Computed values

formula; symmetry; system; theory; remark; substitutional energy [eV]
TiNbN2; Pmm2; tantalum-on-niobium substitution, 1 out of 8; PET-OMAD-S (machine-learned potential); -; -0.05
CdSiN2; R3m; silver-on-cadmium substitution, 1 out of 7; LDA; doubtful: it includes the strain energy of another functional's geometry; 1.18
lautite (CuAsS); Pnma; phosphorus-on-sulfur substitution, 1 out of 8; r²SCAN; -; 0.75
rutile hafnium oxide; -; nitrogen-on-oxygen substitution, 1 out of 16; PBE; doubtful: it includes the strain energy of another functional's geometry; 5.39
RbBi2; Fd-3m; cesium-on-rubidium substitution, 1 out of 8; r²SCAN; -; -0.01
Zn2HfO4; I41/amd; P substituting for O, 1 in 16; PW91; doubtful: it includes the strain energy of another functional's geometry; 5.41
Hf3ZrO8; Amm2; Si substituting for Hf (site 1 of 2), 1 in 6; PET-OMat-S+D3(BJ) (machine-learned potential); -; 2.94
Sn3Si5; P3m1; Mg substituting for Si (site 3 of 5), 1 in 20; PBE; -; 1.02
ordered CdSe0.5Te0.5; P3m1; antimony-on-tellurium substitution, 1 out of 9; LDA; -; 1.44
K2SbNbO6; Pmm2; strontium-on-potassium substitution, 1 out of 8; PET-OMAD-S (machine-learned potential); -; -2.90
Sn2Si3Ge5; Cm; P substituting for Ge (site 2 of 5), 1 in 15; BLYP; doubtful: it includes the strain energy of another functional's geometry; 0.42
Ni3InBi; P-6m2; gallium-on-indium substitution, 1 out of 6; LDA; doubtful: it includes the strain energy of another functional's geometry; -0.04
B2S2Te; I41md; germanium-on-boron substitution, 1 out of 12; PBE; -; 1.15
HfCoNiSi2; C2/m; gallium-on-silicon substitution (next to 3 Co, 1 Ni and 1 Si), 1 out of 12; PBEsol; -; 1.20
PdTa2S3Se3; -; phosphorus-on-selenium substitution (site 1 of 3) in a sheet, 1 out of 9; PBE; -; 1.22
SnGe2SeTe2; P3m1; P substituting for Se, 1 in 4; rev-vdW-DF2; -; 0.98
PbTiO3; Pm; Bi substituting for Pb, 1 in 6; LDA; doubtful: it includes the strain energy of another functional's geometry; 1.38
W2S3Se; Pmm2; Re substituting for W (site 3 of 4), 1 in 8; LDA; doubtful: it includes the strain energy of another functional's geometry; 1.84
SiSSe; -; bismuth-on-selenium substitution in a sheet, 1 out of 12; LDA; doubtful; 2.18
NbPt2Si3; Pmc21; hafnium-on-niobium substitution, 1 out of 4; PBEsol; -; 0.25
Al2PAs; R3m; Ga substituting for Al (next to 1 As and 3 P), 1 in 14; PET-OMat-S+D3(BJ) (machine-learned potential); -; 0.34
ordered K0.5Na0.5MgAs; Pmm2; silicon-on-arsenic substitution (site 2 of 2), biaxial ε∥ = -1.5% on (100), doping level 1/8; MACE-MPA-0 (machine-learned potential); -; 1.94
TaSiC2; P63mc; aluminum-on-silicon substitution, 1 out of 8; LDA; doubtful: it includes the strain energy of another functional's geometry; -0.26
TaNbO5; P2/m; H substituting for O (site 2 of 6), 1 in 20; r²SCAN; doubtful: it includes the strain energy of another functional's geometry; 4.70